* I6In3La in P2_1/c, No. 14, V_{I}×, I-rich: r2SCAN+rVV10 formation enthalpy 2.53 eV
* C2GaNb4(130) surface in Cmcm, No. 63: the study of adsorption in HSE06 (starting from r2SCAN's structures) HSE06-calculated hydrogen adsorption energy ΔE_H -1.42 eV, HSE06-calculated chlorine adsorption energy ΔE_Cl -2.67 eV, E_ads(H) − E_ads(Cl) (HSE06) 1.25 eV
* BiCl2NdO2(001) surface in P4/nmm, No. 129, slab: large: the study of adsorption in HSE06+D4 (starting from r2SCAN+rVV10's structures) E_ads of H2O (HSE06+D4) -0.43 eV
* La5CuBi3 in P63/mcm: r2SCAN meta-GGA formation energy per atom -0.89 eV per atom